Simulation summary

PBE gives the (100) surface of YCuCoP2 (space group I-4m2, #119) (film thickness 7.7 Å) a calculated Eg of 0.0 eV.
HSE06@PBE predicts that wurtzite GaN (space group P63mc) has a calculated minimum vertical band gap of 2.929 eV. As measured, GaN (P63mc) has a band gap of 3.42 eV (direct).
rev-vdW-DF2 predicts that a sheet of CrSBr has a calculated Eg of 0.5 eV.
r2SCAN predicts that Si2GeC (space group P-4m2, #115) has a mean density of states in a window of roughly ±0.4 eV centred on EF of 0.141 states/eV per atom.
PET-MAD-S 1.6 (machine-learned potential) gives Ti2Nb2C3N (space group I4/mmm, #139) a GH of 179.2 GPa, an aggregate Young's modulus Y (VRH) of 435.7 GPa, a largest normal-mode wavenumber at the simulation cell's Brillouin-zone center of 680.9 1/cm, a ΔE_mix vs. P4/mmm TiNbN2 and P4/mmm TiNbC2 of -35.15 meV/atom, a Poisson's ratio (Voigt–Reuss–Hill average) of 0.215 and a polycrystalline longitudinal sound velocity of 8.745 km s⁻¹.
r2SCAN predicts that a (100)-cut slab of Fe2Co4Ni (roughly 10 angstroms thick, using the ordered phase's crystallographic axes) has a net magnetization of 2.0 μB/atom.
PBE gives the (10-10) surface of Ti2NbCN2 (space group P-3m1, #164) (film thickness 7.9 Å) a mean density of states in a window of roughly ±0.2 eV centred on EF of 0.391 states/eV per atom.
PBE0 predicts that ordered Mg0.25Hg0.75S (space group P3m1, #156) has a calculated Eg of 1.8 eV.
PBE gives γ-MoC (space group P-6m2) a mean density of states in a window of roughly ±0.2 eV centred on EF of 0.207 states/eV per atom and an avg. Fermi velocity vF of 5.726 10⁵ m/s.
r2SCAN predicts that Mg_{Ga} (site 2 of 4) in Ga4N3P (space group P3m1, #156) (substituted fraction x = 1/16) has a unit-cell parameter a of 3.326 Å, a length of lattice vector c of 11.19 Å, a mean distance between the dopant and its 3 nearest neighbours of 2.056 Å and an atomic volume change ΔΩ/Ω0 of 0.251 %.
SCAN gives ordered AlP0.5As0.5 (space group R3m, #160) a calculated largest eigenvalue gap in the neighborhood of the Fermi level of 1.686 eV and a calculated occupied-unoccupied gap of 1.686 eV.
PBE gives In substituting for Ta in a sheet of TaS2 (25% In) (remark: doubtful: differences from other cells or methods may come from unequal k-meshes, smearings or other settings) a work function Φ of 5.2 eV.
LDA gives TaMoS4 (space group P-6m2, #187) a mean density of states in a window of roughly ±0.4 eV centred on EF of 0.328 states/eV per atom.
PBEsol gives ordered AlP0.6Sb0.4 (space group I-4m2, #119) a unit-cell parameter a of 4.064 Å, a length of lattice vector c of 28.67 Å, a mass density of 3.305 g/cm³, a ⟨dNN⟩ of 2.451 Å and a separation of the closest pair of atoms of 2.407 Å.
PBEsol gives N_{O} (site 1 of 6) in Ti5VO10 (space group Amm2, #38) (10% N doping) a unit-cell parameter a of 9.865 Å, a cell parameter along the b axis of 3.825 Å, a length of lattice vector c of 9.474 Å, a mean distance between the dopant and its 4 nearest neighbours of 1.983 Å and an atomic volume change ΔΩ/Ω0 of -1.000 %.
B3LYP gives Va_{Hg}^{×} (site 2 of 3) in ordered Hg0.5Cd0.5S (space group Cm, #8) (36-site supercell) (remark: doubtful) a total magnetic moment per cell of 2 Bohr magnetons.